DFT results

WZ AlAs by GW (G0W0 from PBEsol) => calculated smallest direct gap 2.545 eV; vs experimental value: AlAs (zincblende, F-43m): smallest direct gap = 3.0 eV